Calculated properties

At the PBEsol level, rhombohedral CoNi₂Cu₂ (R3̄m) shows a volume per atom of 10.7 A^3/atom.

According to HSE06@PBE, monoclinic Cd₃ZnTe₄ (Pm) has a theoretical min. direct gap of 1.454 eV.